First-principles data

CrRu₃Co₂ [Amm2]; r2SCAN meta-GGA; formation energy: 0.2 eV/atom
CsCoS₂ [R3m]; r2SCAN meta-GGA; formation energy: -0.7 eV/atom